Task: estimate the HISS result for N on the O site near the interface of SiO$_2$ on Si$_3$N$_4$ (z = 5.2 Å into a-SiO$_2$ (z = 0 at interface 2), bonding neighbors: 2 Si) (remark: one site in one model; shallow levels aren't counted).
Answer: stable charge state at the a-Si$_3$N$_4$ VBM 0.00 e and equilibrium defect charge in the n-type limit, E$_F$ = E$_C$ of amorphous Si$_3$N$_4$ -1 e

Task: estimate the HSE result for hydrogen interstitial near the heterointerface of an amorphous Al$_2$O$_3$ film on amorphous Si$_3$N$_4$ (host a-Si$_3$N$_4$, depth from interface 2: 4.0 Å, bonded neighbors: 1 N at q = +1, 1 N at q = -1) (remark: one site in one model; shallow levels aren't counted; the H stays a proton, with its electrons on the stack's own atoms).
Answer: stable charge state at the a-Si$_3$N$_4$ VBM 1 e and equilibrium defect charge in the n-type limit, E$_F$ = E$_C$ of amorphous Si$_3$N$_4$ -1 e